First-principles data

crystal, symmetry, case, theory, result
C2 Se1 Y2, "P-1, No. 2", "oxygen-on-carbon substitution (site 2 of 2), substituted fraction x = 1/12", OFR2, substitution energy -2.93 eV
Al4 Pt1 Si1 (10-10), "R-3m, No. 166", 7.3 Å thick film, r2SCAN, density of electronic states g(E) within roughly 0.2 eV on either side of the Fermi level 0.352 states/eV per atom
CaCu2GeS4, I-42m, -, PBEsol, ΔE_f -0.77 eV per atom
Ta4 W3 (010), "Cm, No. 8", 6.4 Å thick film, r2SCAN, surface energy γ 3.60 J/m2
Nb3 Sn2 V4, "P-3m1, No. 164", "neutral antisite tin on the niobium sublattice (next to 6 Sn and 8 V), pure-element reservoirs, 36-atom supercell", SevenNet-0 (machine-learned potential), defect formation enthalpy ΔH_f -0.03 eV
HgZnSeTe, P-4m2, "In substituting for Zn (next to 4 Te), 1 in 8", r2SCAN, lattice parameter a 4.357 Å; c-axis lattice parameter 12.44 Å; average distance from the dopant site to its 4 nearest neighbors 2.813 Å; ΔV_atom/V_atom 2.548 %
Cd1 Hg1 S1 Se1, "Pmn2_1, No. 31", -, LDA, mean atomic volume 26.1 Å³ per atom
Y2FeAl6, Fm-3m, -, PBEsol, mean atomic volume 17.8 Å³ per atom
Ir1 K1 S2, "R3m, No. 160", -, r2SCAN, ΔE_f -0.89 eV per atom
Al12 Nb2 Ti1 W1, "Cmm2, No. 35", "neutral antisite niobium on the aluminum sublattice (next to 8 Al, 3 Nb and 1 W), 48-atom supercell", PBEsol, density of electronic states g(E) within roughly 0.4 eV on either side of the Fermi level 0.301 states/eV per atom
Cu1 Ni1 Ru1 W1, "Pmmm, No. 47", -, HSEsol, Debye temperature Θ_D from the average sound velocity 384.7 K
TiAu2Zn2, Cmcm, -, LDA, density of electronic states g(E) within roughly 0.4 eV on either side of the Fermi level 0.460 states/eV per atom